Q: What does SOGGA give for neutral Au on the Cu site (Au$_{Cu}$) (next to 12 Cu) in AuCu$_{7}$ in Fm$\bar{3}$m (32-atom simulation cell) (remark: doubtful)?
A: The mean density of states in a window of roughly ±0.4 eV centred on E$_{F}$ is 0.310 states/eV per atom.

Task: estimate the DFT (PBEsol) result for Au$_{2}$OSr$_{4}$ in I4/mmm.
Answer: mean density of states in a window of roughly ±0.4 eV centred on E$_{F}$ 0.516 states/eV per atom

Q: What does r2SCAN meta-GGA give for Cd substituting for Ca in Ca2CuO3 in Immm (1 in 10)?
A: The mean density of states in a window of roughly ±0.4 eV centred on E$_{F}$ is 0.128 states/eV per atom.

Task: estimate the r2SCAN meta-GGA result for a neutral Pd-on-Ag antisite in SrPdAg4 in F-43m (24-atom cell).
Answer: mean density of states in a window of roughly ±0.4 eV centred on E$_{F}$ 0.275 states/eV per atom

Q: What does rVV10 give for BiSb$_{2}$Te$_{4}$ in R$\bar{3}$m (remark: doubtful)?
A: The mean density of states in a window of roughly ±0.4 eV centred on E$_{F}$ is 0.494 states/eV per atom.

Q: What does DFT (PBEsol) give for a Cd substitutional on Mg (Cd$_{Mg}$) (next to 10 Mg) in CaMg$_{11}$Pd in C2/m (4.55% Cd doping)?
A: The mean density of states in a window of roughly ±0.4 eV centred on E$_{F}$ is 0.477 states/eV per atom.

Task: estimate the r2SCAN meta-GGA result for AlBaSi$_{2}$Zn in I$\bar{4}$m2.
Answer: mean density of states in a window of roughly ±0.4 eV centred on E$_{F}$ 0.348 states/eV per atom

Task: estimate the r2SCAN+SOC result for a neutral Ge vacancy defect (v$_{Ge}$) in Al$_{7}$Ba$_{2}$Ge in P$\bar{4}$m2 (40-atom simulation cell).
Answer: mean density of states in a window of roughly ±0.4 eV centred on E$_{F}$ 0.277 states/eV per atom